{"compound": "Nb2TiSiC4", "space_group": "#156", "system": "bismuth on the niobium site (Bi_Nb) (site 2 of 2), sublattice concentration 1/8", "method": "WC", "density of states within about 0.4 eV of the Fermi level [states/eV per atom]": 0.413}
{"compound": "Ca2ZrSnS6", "space_group": "#14", "method": "DFT-PBEsol", "bulk modulus [GPa]": 68}
{"compound": "AlTaS4", "space_group": "#10", "method": "rev-vdW-DF2", "density of states within about 0.4 eV of the Fermi level [states/eV per atom]": 0.155}
{"compound": "1T-TaS2", "space_group": "#164", "system": "gallium on the tantalum site (Ga_Ta), sublattice concentration 1/9", "method": "HSE06+D3(BJ)", "density of states within about 0.4 eV of the Fermi level [states/eV per atom]": 0.321}
{"compound": "SnAu2InBi", "space_group": "#156", "method": "DFT-PBEsol", "formation energy [eV per atom]": -0.01}
{"compound": "Ag6Zn6Sn", "space_group": "#12", "method": "DFT-r2SCAN", "lattice constant a [Å]": 10.79, "lattice constant b [Å]": 8.857, "lattice constant c [Å]": 5.130}
{"compound": "Sc2Al3Ge2", "space_group": "C2/m", "method": "MACE-MPA-0 (machine-learned potential)", "shear modulus (Hill average) [GPa]": 48.55, "Young's modulus (Hill average) [GPa]": 123.0, "Poisson's ratio (Hill average)": 0.266, "longitudinal speed of sound in a polycrystal [km/s]": 6.033, "transverse speed of sound in a polycrystal [km/s]": 3.405, "elastic Debye temperature [K]": 431.0}
{"compound": "NpI3", "space_group": "#63", "method": "HISS", "net magnetic moment [μB per atom]": 1.00}
{"compound": "ordered Sr0.5Ca0.5Si2", "space_group": "#164", "system": "cadmium on the calcium site (Cd_Ca), sublattice concentration 1/4", "method": "LAK", "remark": "doubtful", "substitution energy [eV]": 2.24}
{"compound": "RbAcIn2Br6", "space_group": "#146", "system": "magnesium on the indium site (Mg_In) (site 1 of 2), sublattice concentration 1/6", "method": "DFT-PBEsol", "substitution energy [eV]": -0.09}
{"compound": "CuCo2Ge2", "space_group": "P2/c", "system": "In substituting for Ge (9-fold site), 1 in 12", "method": "DFT-r2SCAN", "density of states within about 0.4 eV of the Fermi level [states/eV per atom]": 0.472, "spin polarisation near the Fermi level [%]": -5.95, "net spin moment of the cell [μB]": 5.269, "largest spin moment on one atom [μB]": 0.843}
{"compound": "Ti8Ir2Ga", "space_group": "C2/m", "system": "(001) surface, 11.9 Å film", "method": "DFT-r2SCAN", "mean distance to the nearest neighbour [Å]": 2.560, "distance between the film's outermost nuclei [Å]": 11.20, "shortest distance between two atoms [Å]": 2.388}
{"compound": "RbCdIrCl6", "space_group": "#149", "system": "(11-20) surface, 6.5 Å thick layer", "method": "DFT (LDA)", "electron affinity [eV]": 5.55}
{"compound": "B2 CoAl", "space_group": "Pm-3m", "system": "Rh substituting for Co, 1 in 16", "method": "DFT-r2SCAN", "substitution energy [eV]": -1.00}
{"compound": "Pd2Au3In3", "space_group": "#157", "method": "r2SCAN+SOC", "density of states within about 0.4 eV of the Fermi level [states/eV per atom]": 0.232}
{"compound": "TaHf2S4Se2", "space_group": "Cm", "method": "r2SCAN+rVV10", "density of states within about 0.4 eV of the Fermi level [states/eV per atom]": 0.441}
{"compound": "MnB4", "space_group": "Pnnm", "system": "(010) surface, 16.0 Å film", "method": "DFT-HSE06", "remark": "doubtful", "work function [eV]": 5.78}
{"compound": "LiGaO2", "space_group": "I-42d", "system": "(110) surface, 9.5 Å film", "method": "HISS", "calculated smallest direct gap [eV]": 5.299, "measured": "bulk LiGaO2 (orthorhombic, Pna21): band gap = 5.6 eV"}
{"compound": "Ag3NbSe2Te2", "space_group": "Cmm2", "system": "Cd substituting for Ag (site 2 of 2), 1 in 12", "method": "SevenNet-0+D3(BJ) (machine-learned potential)", "substitution energy [eV]": -0.62}
{"compound": "ordered SrMg0.5Zn0.5", "space_group": "#160", "method": "DFT-r2SCAN", "lattice constant a [Å]": 4.741, "lattice constant c [Å]": 23.82, "density [g/cm³]": 2.847, "mean distance to the nearest neighbour [Å]": 3.113, "shortest distance between two atoms [Å]": 2.737}
{"compound": "CaNi4Sb2", "space_group": "#136", "method": "rMS-RPBEl", "remark": "doubtful: it includes the strain energy of another functional's geometry", "formation energy [eV per atom]": -0.31}
{"compound": "Na2HgSe2", "space_group": "#139", "system": "(100) surface, 10.6 Å thick layer", "method": "DFT-r2SCAN", "ionization potential [eV]": 4.10}
{"compound": "Pt3AuZn2", "space_group": "#123", "system": "(110) surface, 10.1 Å thick layer", "method": "DFT-r2SCAN", "surface energy [J/m²]": 1.61}
{"compound": "Ti4TaAl5", "space_group": "P2/m", "method": "optB88-vdW", "density of states within about 0.2 eV of the Fermi level [states/eV per atom]": 0.789}
{"compound": "Ag3CuAl3", "space_group": "#107", "system": "(110) surface, 6.3 Å thick layer", "method": "MACE-MPA-0 (machine-learned potential)", "surface energy [J/m²]": 0.86}
{"compound": "TiRhPtZn", "space_group": "#119", "system": "(100) surface, 10.0 Å thick layer", "method": "vdW-DF2", "remark": "doubtful: it includes the strain energy of another functional's geometry", "surface energy [J/m²]": 1.50}
{"compound": "Mn6Co5Ni", "space_group": "#71", "method": "r2SCAN+rVV10", "density of states within about 0.4 eV of the Fermi level [states/eV per atom]": 0.686, "spin polarisation near the Fermi level [%]": 73.28, "largest spin moment on one atom [μB]": 3.204}
{"compound": "Sc3BiTe2", "space_group": "#71", "system": "(001) surface, 6.2 Å thick layer", "method": "DFT-HSE06", "density of states within about 0.2 eV of the Fermi level [states/eV per atom]": 0.369}
{"compound": "Ti2In5", "space_group": "P4/mbm", "system": "(100) surface, 5.0 Å film", "method": "HSEsol", "work function [eV]": 4.01}
{"compound": "FePt2Au", "space_group": "#166", "system": "(11-20) surface, 8.3 Å thick layer", "method": "PET-OMat-S (machine-learned potential)", "surface energy [J/m²]": 1.73}
{"compound": "ordered ZrSb0.5P0.5", "space_group": "#194", "system": "(11-20) surface, 9.5 Å thick layer", "method": "DFT-r2SCAN", "work function [eV]": 4.08}
{"compound": "CsMnAs", "space_group": "#129", "system": "neutral cesium-site vacancy (V_Cs), 24-atom simulation cell", "method": "DFT-HSE06", "net spin moment of the cell [μB]": 0.000, "largest spin moment on one atom [μB]": 4.109}